Calculations on the (110) tetragonal anhydrous magnesium sulfate surface in I41/amd, tetragonal (film thickness 11.6 Å) with r2SCAN+rVV10 yield a specific surface energy of 0.73 J m-2. With r²SCAN, we obtain for the (100) monoclinic Cu5Ge surface in C2/m, monoclinic (film thickness 15.3 Å) a workfunction of 4.17 eV. Calculations on the (10-10) hexagonal trimagnesium dinitride surface in P63/mmc, hexagonal (film thickness 6.0 Å) with LDA yield an ionisation energy of 3.67 eV. With SevenNet-0 (machine-learned potential), we obtain for tetragonal Ag3MnS4 in I-42m, tetragonal a G_VRH of 9.82 GPa, an isotropic Young's modulus in the Voigt–Reuss–Hill (VRH) scheme of 27.99 GPa, an elastic modulus C11 of 67.64 GPa, an elastic modulus C12 of 60.54 GPa, an elastic modulus C13 of 58.01 GPa and an elastic modulus C33 of 73.74 GPa. Calculations on Pb substituting for Fe (site 2 of 2) in RbKFe2Se4 in C2 (1 in 8) with PBEsol yield an energy of substitution of 1.46 eV. Calculations on a Fe atom occupying an Ir lattice site (next to 6 Cu and 6 Ir) in rhombohedral Cu2Ir3 in R-3m, rhombohedral (1 of 21 replaced) with PBEsol yield an average DOS within approximately ±0.4 eV of the Fermi level of 0.863 states/eV per atom, a spin polarization ratio near the Fermi energy of -3.30 %, a total spin magnetic moment of the cell of 3.444 μB and a maximum local spin moment of 2.674 μB. With PET-MAD-S 1.6 (machine-learned potential), we obtain for a neutral La vacancy defect (16-fold site) in monoclinic Ag2Pt7La3 in C2/m, monoclinic (pure-element reservoirs, 36-atom supercell) a defect formation enthalpy ΔHf of 2.21 eV. Calculations on the (11-20) hexagonal Cu2NiCo surface in P-6m2, hexagonal (film thickness 4.9 Å) with r²SCAN yield a specific surface energy of 2.18 J m-2. Calculations on the (001) triclinic Ni7Co4Fe surface in P-1, triclinic (film thickness 18.0 Å) with HSE06 yield a net magnetic moment μ of 1.38 μB/atom. Calculations on hexagonal IrSc6Se2 in P-62m, hexagonal with PBEsol yield an average DOS within approximately ±0.4 eV of the Fermi level of 1.025 states/eV per atom. Calculations on a (010) slab of AgRhSr4 (approximately 14 Å thick, indexed in the ordered unit cell, with Ca on the outermost Sr sites) with HSEsol yield an average DOS within approximately ±0.2 eV of the Fermi level of 0.549 states/eV per atom. With PBEsol, we obtain for a Ge atom occupying a Sb lattice site in double perovskite ScBa2SbO6 (1 of 4 replaced) an energy of substitution of 1.46 eV. With HISS, we obtain for a Se atom occupying a Br lattice site (next to 6 K) in trigonal K2CsBr3 in P-3m1, trigonal (1 of 12 replaced) a computed max. energy gap near EF of 2.420 eV, a computed highest occupied to lowest unoccupied eigenvalue gap of 2.299 eV, a total spin magnetic moment of the cell of 1 μB and a maximum local spin moment of 0.833 μB. With WC, we obtain for an As atom occupying a N lattice site in orthorhombic InTi3N in Cmmm, orthorhombic (1 of 6 replaced) an average DOS within approximately ±0.4 eV of the Fermi level of 0.709 states/eV per atom. With r²SCAN, we obtain for the (100) surface of Y3Pt2Ni in P21/m (10.9 Å film) a workfunction of 2.99 eV. With HSE06, we obtain for the (110) Heusler GaCo2Nb surface (film thickness 4.2 Å) (remark: doubtful: it includes the strain energy of another functional's geometry) a specific surface energy of 2.41 J m-2.